Hf2TiNbGe2 in P42/mmc was studied in anisotropic Eliashberg theory in PBEsol, where its T_c obtained by solving the anisotropic Eliashberg equations equals 1.1 K.